Simulation summary

When *CNH → *CN + *H over Ru(10-11) is calculated with optB88-vdW//rev-vdW-DF2 (remark: not checked against measurements), the reaction energy at infinite separation of the adsorbed species is -0.28 eV. We ran r2SCAN+rVV10//rev-vdW-DF2 on the reaction CH2CHCCH* → CH2CHCC* + H* on Mo(111) (remark: not checked against measurements) and found that its reaction energy at infinite separation of the adsorbed species is -0.52 eV. When the reaction N-H* + SiMe(NMe2)3 → N-SiMe(NMe2)2* + HNMe2 (SiMe(NMe2)3 = tris(dimethylamino)(methyl)silane) on amorphous Si3N4 with surface densities of 4.3 NH2 and 4.3 NH per nm² (1.16 nm² supercell) is calculated with ωB97M-V//r2SCAN+rVV10 (remark: not checked against measurements; its edge-sharing tetrahedra may be unusually reactive; one patch of a glass that a learned potential made; the slab has a lower form), the reaction energy from the separated reactants to the adsorbed products is -1.15 eV, the reaction energy from the separated reactants to the separated products is -0.64 eV and the desorption energy of the gaseous by-product is 0.50 eV.